crystal & system & functional & remark & result \\
\hline
W(110) (clean surface) & reaction [C8H17S]* + Hf(NMe2)4 → NMe2* + [C8H17S]Hf(NMe2)3 (Hf(NMe2)4 = tetrakis(dimethylamido)hafnium) at a full inhibitor layer of 1-octanethiol (bound by OctSH → C8H17S* + ½ H2; 6.1 per nm²), surface cell area 1.48 nm², p = 10 Pa & transition-state theory on rev-vdW-DF2//r2SCAN+rVV10 & not checked against measurements; an inhibitor lifts off the surface, over an unknown barrier; from a constrained structure, not a true saddle; with estimated vibrations & Arrhenius activation energy for reaction from the adsorbed state (250 °C) 10.70 eV; log10 of the surface reaction rate constant relative to the adsorbed state, k in s⁻¹, T = 250 °C -94.6; decadic logarithm of the reaction probability per incident molecule at 250 °C -110.6 \\
amorphous HfO$_2$ with 6.7 OH/nm² & reaction [C4H9S]* + ZnEt2 → Et* + [C4H9S]ZnEt (ZnEt2 = diethylzinc) at a full inhibitor layer of butanethiol (bound by BuSH + OH* → C4H9S* + H2O; 3.3 per nm²), less one molecule per cell,, surface cell area 1.19 nm², p = 10 Pa & transition-state theory on optB88-vdW//r2SCAN+rVV10 & not checked against measurements; one patch of a glass that a learned potential made; with estimated vibrations & log10 of the surface reaction rate constant relative to the adsorbed state, k in s⁻¹, T = 250 °C 2.7 \\